Calculated properties

PBEsol gives an In-on-Ge substitution (In_{Ge}) (site 5 of 8) in Sn3Ge8Si3 in Cm, No. 8 (substituted fraction x = 1/16) (remark: doubtful: it relaxed to a cell whose proportions differ from the given one's by over 8%) a substitution energy of 0.39 eV.